First-principles data

When CH3N3O2S (space group P-1) (under an applied pressure of 1.5 GPa) is calculated with r²SCAN+D3(BJ) (remark: without LO-TO splitting), the highest zone-center phonon frequency is 3196 cm-1.
We ran PBEsol on Hf3RuRh2 (space group P4/mmm) and found that its volume is 16.7 Å³/atom.
We ran evGW@r²SCAN on Pb2ZnSnS4 (space group R-3m) (at the lattice parameters of Pb2CdSnS4) and found that its theoretical band gap is 0.62 eV.
When PbNi2Br6 (space group P-31m) is calculated with PBEsol+DMFT, the largest lasting moment of a d shell in the paramagnet is 1.888 μB and the largest instantaneous moment of a d shell is 1.919 μB.
When Rb2NaMnH6 (space group P-3m1) is calculated with BLYP, the net magnetic moment is 0.20 μB/atom.
We ran r²SCAN+SOC on SrLa3Mg4 (space group I4/mmm) and found that its density of states within about 0.4 eV of the Fermi level is 1.004 states/eV per atom.
We ran r²SCAN on LiMn3O6 (space group C2/m) (remark: doubtful: two programs disagree under PBEsol) and found that its largest spin moment on one atom is 3.708 μB.
We ran HSE06 on NaBaCoH6 (space group F-43m) (+3.38% shear, axes [110] and [001]) (remark: doubtful) and found that its mean electron effective mass is 1.06 m_e.